First-principles data

CoBrCl in Pna2$_{1}$ by r2SCAN+U -> largest atomic moment 2.57 μB, magnetisation 0.00 T, lead of parallel spins over the best other order -23 meV per magnetic atom